Computed values

r2SCAN predicts that interstitial B (B_i) diffusion in cubic AlNi3 (space group No. 221) (at the highest-energy saddle point for 3D diffusion, B coordinated by 4 Ni and 2 Al) (remark: run without spin, though r2SCAN would give the crystal moments) has a vibrational quantum of B for the lower of two modes orthogonal to the reaction coordinate (rigid host) of 64 meV and a higher vibrational energy ħω of B perpendicular to the migration path (host atoms fixed) of 120 meV.

ωB97M-V/C-PCM//B3LYP-D4 predicts that the neutral hydrolysis of the Si–H bond of SiGeSn in aqueous media (cluster model: Si(SiH3)(SnH3)(OH)–H) (3 additional explicit water molecules, pure water, direct pathway without an adduct) (remark: this method missed its lab check) has a relative Gibbs energy of the pre-reactive complex (25 °C, separated reactants as zero) of 20.9 kJ/mol, a Gibbs energy of the activated complex minus that of the isolated reactants at 25 °C (Si–O formation and Si–H rupture with 3-fold hydrogen transfer) of 117.7 kJ/mol and a product-complex free energy at 25 °C, referenced to the free reactants of -64.6 kJ/mol.

TASK on r2SCAN geometries predicts that InP (F-43m) with 6.25% of the P atoms replaced by Si (1.2×10²¹ cm⁻³) (periodic impurity array (q = 0), undoped r2SCAN+rVV10 latt. params., w/o SOC) (remark: not checked against measurements) has a hole Fermi energy measured down from the top of the valence band of 0.234 eV and an energy difference between the conduction band edge and the Fermi level (E_c − E_F) of 1.966 eV.

transition-state theory on r2SCAN+rVV10 (no better than guessing on published processes) gives the initial uptake of tetrakis(dimethylamido)hafnium after the inhibitor butylphosphonic acid (100 Pa; a layer with a one-molecule gap in each cell wherever it stays) on bare Mo(110) versus amorphous HfO2 with 6.7 OH per nm² (precursor at 10 Pa) (remark: this method missed its lab check on sticking probabilities; first steps on ideal surfaces, not a film's selectivity; one patch of a glass that a learned potential made; the limits are for a further step that takes 1 s or no time; this approach missed its lab check on selectivity; uptake on HfO2 may be too high; uptake on Mo(110) may be too low) a lower bound on the uptake rate on Mo(110) relative to that on HfO2 at 350 °C, as log10 of -38.0 and an upper limit of the log10 uptake-rate ratio Mo(110)/HfO2 at 350 °C of -35.7.